Calculated properties

According to r²SCAN+D3(BJ)-ATM, the (100) tetragonal Mg<sub>2</sub>CdZn<sub>2</sub>S<sub>5</sub> surface (#119) (5.9 Å film) has an electron affinity of 3.37 eV.
According to DFT-r2SCAN, the (100) orthorhombic In<sub>5</sub>PAs<sub>3</sub>Sb surface (#44) (8.7 Å film) has an electron affinity of 3.95 eV.
At the DFT-HSE06 level, the (100) tetragonal Zr<sub>2</sub>TiO<sub>6</sub> surface (#136) (9.5 Å film) shows an electron affinity of 3.89 eV.
At the DFT-r2SCAN level, the (100) surface of LaVO4 (P4/nbm) (5.7 Å film) shows an electron affinity of 3.67 eV.